When BaScGeF (P4/nmm) (+2% biaxial strain in the (110) plane, other dimensions held) is calculated with DFT-PBEsol (remark: doubtful), the low-frequency dielectric constant is 22.